Simulation summary

Compound & Space group & System & Functional & Calculated maximum gap around the Fermi energy [eV] & Calculated occupied-unoccupied gap [eV] \\
\hline
ZrHf3O8 & I-42m & neutral O interstitial (O_i), 24-atom cell & MS2 & 4.570 & 4.570 \\